Calculated properties

V_O in amorphous In-W-O (In:W = 5:1 at. ratio), mean of the values at the individual sites by DD-PBE0 (remark: a learned potential made the glass; leaves out levels buried in the valence band, so may be too shallow) => filled Kohn-Sham defect level relative to the conduction band minimum (charge 0) -2.30 eV
an O vacancy holding one H in amorphous In-Ga-Zn oxide (In:Ga:Zn = 3:1:1), mean over sites by r2SCAN (remark: a learned potential made the glass; not checked against measurements; leaves out levels buried in the valence band, so may be too shallow; some of its traps are shallow in r2SCAN, and may ionise in a larger cell) => filled Kohn-Sham defect level relative to the conduction band minimum (charge -1) -0.09 eV
V_O containing one H in amorphous Ga_1Sn_2Zn_4O_x, mean of the values at the individual sites by r2SCAN (remark: a learned potential made the glass; not checked against measurements; leaves out levels buried in the valence band, so may be too shallow; some of its traps are shallow in r2SCAN, and may ionise in a larger cell) => filled Kohn-Sham defect level relative to the conduction band minimum (charge -1) -0.45 eV
H interstitial in amorphous Ga-Sn-O (Ga:Sn = 1:1), mean of the values at the individual sites by HISS (remark: a learned potential made the glass; not checked against measurements; leaves out levels buried in the valence band, so may be too shallow; some of its traps are shallow in r2SCAN, and may ionise in a larger cell) => filled Kohn-Sham defect level relative to the conduction band minimum (charge -1, as a hydroxyl beside two trapped electrons) -1.44 eV